Simulation summary

formula	system	functional	remark	result
m-HfO2	vanadium substituting for Hf, net spin 1 μB at charge +2 and 0 μB at charge +1	HSE06 hybrid DFT	the same atoms are lower as another defect; the host also self-traps holes; from an extrapolated curve; such barriers missed their lab check, and real ones can be far lower	Marcus hole-capture barrier, q = +1 0.15 eV
the reaction Mo((CH3)3CN)(N(CH3)2)2* → Mo((CH3)3CN)(N(CH3)2)* + N(CH3)2* on Mo(321)	-	r²SCAN+rVV10//rev-vdW-DF2	the same calculation in rev-vdW-DF2 missed its lab check	forward barrier E_a,fwd, referenced to the adsorbed reactant 0.27 eV
tetragonal rutile SnO2	Au interstitial	DD-RSH-CAM	a lower state may be missing; spin-orbit coupling matters here, and is left out; less sure for a partly filled d or f shell; the host's gap may be too wide; this method missed its lab check	(3+/2+) level relative to the valence band maximum 2.23 eV; (3+/2+) level's depth below the conduction band minimum 1.91 eV; (2+/+) level relative to the valence band maximum 2.51 eV; (2+/+) level's depth below the conduction band minimum 1.63 eV
benzotriazole adsorbed on bare W(110)	coverage 0.88 per nm², intact	r²SCAN+rVV10	-	distortion energy of the surface on adsorption 0.49 eV; deformation energy of the adsorbate 3.22 eV; interaction energy of adsorbate and substrate frozen in their adsorbed geometries -8.00 eV; dispersion component of the adsorption energy from the nonlocal correlation functional -0.96 eV
H/O/TiN(111) with a full O layer on the next-layer N sites and an H:O ratio of 1:3, H sitting on O	reaction O-H* + HfCp2Me2 → O-Hf(C5H5)Me2* + CpH (HfCp2Me2 = bis(cyclopentadienyl)dimethylhafnium), 0.93 nm² cell	rev-vdW-DF2//r²SCAN+rVV10	r2SCAN+rVV10 missed its lab check on barriers; a lower path may exist; a structure isn't fully relaxed; crowded by its periodic images; the path was followed in a higher electronic state; the saddle may be that of another motion	activation barrier relative to the adsorbed state 1.69 eV; ΔE_TS (vs. separated reactants) 0.83 eV
reaction Ru(acac)2(CO)2(g) + 3 O2(g) → Ru(s) + 12 CO(g) + 7 H2(g)	acac: acetylacetonate	RPBE//rev-vdW-DF2	this method missed its lab check, putting depositions too far uphill	ΔE_rxn (electronic) 2.00 eV; free energy of reaction, ΔG_r, at 200 °C and a partial pressure of 1 bar for each gas -10.39 eV; free energy of reaction, ΔG_r, at 300 °C and a partial pressure of 1 bar for each gas -12.54 eV; free energy of reaction, ΔG_r, at 400 °C and a partial pressure of 1 bar for each gas -14.69 eV
non-crystalline In–Ga–Zn oxide with [In]:[Ga]:[Zn] = 2:1:2	hydroxyl's H at interstitial H (charge -1; with two electrons trapped on metals)	HSE06 on r²SCAN geometries	such values missed their lab check, which had only other elements; a learned potential made the glass; most sites may ionize in a larger cell; some sites aren't minima in HSE06; most sites include a lasting rearrangement of the glass; most sites are probably less stable than at charge +1	magnitude of the ²H NQCC C_Q, 3-site average for O–H groups bound through O to 1 In and 2 Zn 0.241 MHz
Zn-O bond cleavage in Zn(OH)(H2O)2-OZn(OH)(H2O)2 (a cluster model for In, Ga, Zn or Sn oxides such as IGZO or ITO) by aqueous HBr	3 further explicit waters, etchant at 1 mol/L, its parts already together, a path on which the metal first binds the new group	r²SCAN-D4/SMD//B3LYP-D4	this method missed its lab check; the metal has fewer neighbors than in many solids, so may react far more easily than its film; the metal may hold too few waters; ωB97M-V's barriers on metals are below measured ones; forms with a further bridge, which can be much lower, were left out	Gibbs free energy of activation ΔG‡ at 25 °C for the greatest climb from the reactants or any previously reached minimum 36.1 kJ/mol; log10 of the reaction rate per bond in 1/s from the Eyring equation at 25 °C with the preassociated etchant complex at 1 M 6.5